DFT results

With PBEsol on r2SCAN geometries, we obtain for substitutional niobium on an palladium site in a-Pd80Si20 (site-averaged) (remark: the same calculation in r2SCAN missed its lab check; a learned potential made the glass; other atoms move most in some hops; some hops differ from the host atom's; some hops end in hardly any well; sites were chosen for an easy hop of the host's atom) a ΔQ relative to Pd self-diffusion (ΔE_m − E_b, vacancy mechanism, E_b > 0 for attraction) of 0.26 eV.